Computed values

Formula	System	Method	Remark	²⁷Al isotropic hyperfine coupling constant [MHz]	²⁷Al anisotropic hyperfine constant b (A∥ = a + 2b) [MHz]
AlN (aluminum nitride)	Zn at the Al position neighboring the N vacancy, charge -1, spin 1/2, about Cs symmetry, nucleus: Al with 3 N at 1.88 to 1.91 Å, with the most spin	r²SCAN on HSE06 geometries	the isotropic part lacks core polarization	299	18.5
α-alumina	Mn at the Al position, charge 0, spin 2, about C1 symmetry, nucleus: Al with 6 O at 1.85 to 1.97 Å, 2.81 Å from the atom with the most spin	r²SCAN on HSE06 geometries	the isotropic part lacks core polarization	2.73	0.91